Simulation summary

crystal, system, functional, remark, "average reaction energy per adsorbate (uncoated surface and gas as reference, negative = favourable) [eV]"
clean anatase TiO2(101) surface, "ordered monolayer of the thiol C10H5F17S (R-SH → RS* + H*, R = 1H,1H,2H,2H-perfluorodecyl, H* on a surface anion), 3.45 molecules/nm², 2 per cell", optB88-vdW on rev-vdW-DF2 geometries, "not checked against measurements; protons moved, so the layer isn't quite the equation's product", -1.96
clean (001) surface of monoclinic HfO2, "ordered monolayer of the thiol C11H24S (R-SH → RS* + H*, R = undecyl, H* on a surface anion), 2.53 molecules/nm², 2 per cell", BEEF-vdW on rev-vdW-DF2 geometries, not checked against measurements; includes a rearrangement of the surface, -1.77